First-principles data

| Compound | Symmetry | Functional | Remark | Result |
|---|---|---|---|---|
| TiAgO2F | Ima2 | r²SCAN | - | energy above competing phases 18 meV/atom |
| Zn2CuNi12V | P4/mmm | r²SCAN | - | energy above competing phases 18 meV/atom; cohesive energy 4.33 eV/atom; states at Fermi level 0.72 per eV per atom |
| K3Ba70(BO3)24P23 | P-3m1 | r²SCAN | - | energy above competing phases 21 meV/atom |
| Zn2La2O2Te2Se | I-4m2 | r²SCAN | - | energy above competing phases 27 meV/atom |
| OsCsO4 | Pbcn | r2SCAN+rVV10 | with spin-orbit coupling | energy above competing phases 31 meV/atom |
| Zn2Pd | Fddd | r²SCAN | - | energy above competing phases 6 meV/atom |
| HfRbAsSe | R3m | r²SCAN | with spin-orbit coupling | energy above competing phases 51 meV/atom |
| zinc antimony nitride | Imm2 | r2SCAN+rVV10 | with spin-orbit coupling | energy above competing phases 54 meV/atom |
| Ga2Ni3Ge | P-6m2 | r²SCAN | - | energy above competing phases -13 meV/atom; states at Fermi level 0.50 per eV per atom |
| InCdNaI3Br | Pnma | r²SCAN | with spin-orbit coupling | energy above competing phases 31 meV/atom |
| wurtzite copper monoiodide | - | r2SCAN+rVV10 | with spin-orbit coupling | energy above competing phases 36 meV/atom |
| Ti8VB18 | P6/mmm | r²SCAN | - | energy above competing phases 1 meV/atom; states at Fermi level 0.17 per eV per atom |
| Sb9Te | P-3m1 | r2SCAN+D4 | - | energy above competing phases 15 meV/atom; states at Fermi level 0.21 per eV per atom |
| BaHf6N9 | R-3 | r²SCAN | - | energy above competing phases 81 meV/atom; states at Fermi level 0.36 per eV per atom |
| ordered Na0.5Li0.5GdMgSiO4F2 | I4_1/acd | r²SCAN | - | energy above competing phases -2 meV/atom |
| Hg2CaO2 | C2/m | r²SCAN | - | energy above competing phases 25 meV/atom |
| Sc4GeSi2Te | Cmcm | r2SCAN+rVV10 | - | energy above competing phases 59 meV/atom; states at Fermi level 0.49 per eV per atom |
| TaCu16Y7O32 | C2 | r2SCAN+U | - | energy above competing phases 23 meV/atom |
| ScMnSm2O6 | P-1 | r2SCAN+U | - | energy above competing phases 25 meV/atom |
| Ti31TmC32 | C2/m | r²SCAN | - | energy above competing phases 25 meV/atom |
| InZnAsTe | Pmn2_1 | r2SCAN+rVV10 | - | energy above competing phases 15 meV/atom |
| GaAu2Pt4Ni26Ge30B | Pm | r²SCAN | - | energy above competing phases 38 meV/atom; states at Fermi level 0.28 per eV per atom |
| CsIr2Ge2 | I4/mmm | r²SCAN | - | energy above competing phases 22 meV/atom; states at Fermi level 0.54 per eV per atom |
| thallium metaniobate | P4mm | r²SCAN | - | energy above competing phases 38 meV/atom |
| V12Ag11O36 | Cm | r²SCAN | - | energy above competing phases 9 meV/atom; cohesive energy 5.09 eV/atom |
| CoNiLi2O4 | P-1 | r2SCAN+U | - | energy above competing phases 7 meV/atom |
| AuTi2P3O12 | R-3c | HSE | with spin-orbit coupling | energy above competing phases 52 meV/atom |
| ordered Hf2.25Ti0.75Os2Pd2 | C2/m | r²SCAN | - | energy above competing phases 53 meV/atom; states at Fermi level 0.31 per eV per atom |
| ThSiSe | P2_1/m | r²SCAN | - | energy above competing phases -20 meV/atom; states at Fermi level 0.08 per eV per atom |
| SnPt2Pd4Si2 | Pm | r²SCAN | with spin-orbit coupling | energy above competing phases 32 meV/atom |
| B7O2N5F2 | P2_1 | r2SCAN+rVV10 | - | energy above competing phases 27 meV/atom |
| bismuth thioiodide | P-3m1 | rev-vdW-DF2 | with spin-orbit coupling | energy above competing phases 36 meV/atom |